First-principles data

Calculations on a substitutional O dopant complexed with a substitutional Sn dopant (OC–SnC) in diamond (carbon) (charge -1, spin 1/2, about C1 symmetry, nucleus: C with 4 C at 1.52 to 1.55 Å, 2.28 Å from the atom with the most spin) with r2SCAN on HSE06 geometries (remark: in a test radical the isotropic part was over 25% off the all-electron value) yield an isotropic HFCC for ¹³C of 57.4 MHz and an anisotropic ¹³C HFC A$_{aniso}$ (A∥ = A$_{iso}$ + 2A_aniso) of 5.12 MHz.